First-principles data

| formula | space group | system | method | remark | result |
|---|---|---|---|---|---|
| rubidium silver telluride Rb₃AgTe | P6₃/m, No. 176 | same cell size and shape as Cs₃AgTe | r2SCAN | doubtful | density of states within about 0.2 eV of the Fermi level 0.446 states/eV per atom |
| Ba₄AsBr₂Cl₃ | Imm2, No. 44 | - | PBEsol | - | transverse speed of sound in a polycrystal 1.661 km/s; elastic Debye temperature 166.0 K |
| Ir-Pt-Cu-Ga compound IrPtCuGa | F-43m, No. 216 | - | HSE06 | without LO-TO splitting | top optical phonon 216 cm⁻¹ |
| Ni-Au-Sn compound NiAuSn₂ | P-3m1, No. 164 | - | PBEsol+DMFT | - | largest lasting moment of a d shell in the paramagnet 0.060 μB; largest instantaneous moment of a d shell 0.950 μB; mass enhancement of the quasiparticles 1.131 |
| strontium titanium fluoride SrTiF₆ | R-3m, No. 166 | biaxial ε∥ = -0.75%, (0001) plane | SOGGA | without LO-TO splitting | top optical phonon 624 cm⁻¹ |
| HfCu4Zn | F-43m | - | r2SCAN | - | volume 13 Å³ per atom |
| AuCuHgSnS₄ | I-4, No. 82 | - | HSE06 | - | mean electron mass 0.07 electron masses |
| magnesium gallium selenide MgGa₂Se₄ | Cmcm, No. 63 | - | rVV10 | - | density of states within about 0.4 eV of the Fermi level 0.340 states/eV per atom |